Computed values

Within r²SCAN molecular dynamics, the recoil ejection of Si from the surface of Si0.5Ge0.5(100)-(2×1), with one H on each dimer atom (kick along the outward normal to the Si atom, which has 3 Si-Ge and 1 Si-Si bonds to the surface and lies 2.69 Å below the highest atom, 1.22 nm² cell at 0 K) (remark: not checked against measurements) is found to have an estimated final outward KE of ejected Si following a recoil of 11.6 eV of 0.25 eV and an estimated final outward KE of ejected Si following a recoil of 12.24 eV of 1.08 eV.